formula & space group & case & method & maximum first-shell Cr–neighbour separation r$_{max}$ [Å] & ε$_{zz}$ (z normal to the (001) plane) [%] \\
\hline
WCr$_3$O$_8$ & Cmmm, #65 & (001)-plane biaxial strain: +1.6% & PBEsol & 1.982 & -1.159 \\
Ti2CrN3 & Immm & +0.8% biaxial strain in the (001) plane & PBEsol & 2.105 & -0.579 \\